{"formula": "dinickel trioxide (Ni2O3)", "sg": "C2/m", "xc": "r2SCAN+U", "volume [Å³ per atom]": 9.6}
{"formula": "RbAg2LuF6", "sg": "R3", "xc": "PBE0", "volume [Å³ per atom]": 17.8}
{"formula": "ZnBe2MoN4", "sg": "Pmn21", "xc": "r2SCAN meta-GGA", "volume [Å³ per atom]": 9.9}
{"formula": "KBOS", "sg": "Cmc21", "xc": "r2SCAN+rVV10", "volume [Å³ per atom]": 19.9}